{"compound": "Ta2PtPd4", "space_group": "C2/m", "method": "PBEsol+SOC", "average DOS within approximately ±0.2 eV of the Fermi level [states/eV per atom]": 0.537}